formula	space group	case	functional	result
ordered W₀.₅Mo₀.₅Se₁.₇₅Te₀.₂₅	#6	+1.5% biaxial strain in the (100) plane, other dimensions held	rev-vdW-DF2	effective mass of electrons 0.78 m_0
Cd₂ZnTe₃	#186	-	HSE06@PBE	calculated bandgap 1.29 eV